We ran PET-OMat-S (machine-learned potential) on GaSc₇N₈ [#65] and found that its bulk modulus is 194 GPa.

When Ag₅MgSr [#119] is calculated with PET-OMAD-S (machine-learned potential), the bulk modulus is 67 GPa.

We ran MACE-MPA-0 (machine-learned potential) on Cd₃Zr₂ [#129] and found that its bulk modulus is 66 GPa.

We ran PET-OMAD-S (machine-learned potential) on GaIn₂Ag₃O₆ [#12] and found that its bulk modulus is 128 GPa.